Simulation summary

Compound; Space group; Theory; Remark; Theoretical binding energy of the exciton associated with the optical gap [eV]
GeAsSe; Pnna; the Wannier-Mott model (on r2SCAN's masses and permittivity); by the Wannier-Mott model; 0.05